Formula, Space group, Case, Theory, Remark, Static permittivity
MgCdZnSe3, #8, -, GGA-PBEsol, doubtful, 9.4
KBaSF, P4/nmm, -, GGA-PBEsol, -, 15.0
LiScNiPb, F-43m, -, r²SCAN, doubtful, 30.7
KNaTiF6, P312, +3% biaxial strain in the (10-10) plane, GGA-PBEsol, -, 6.2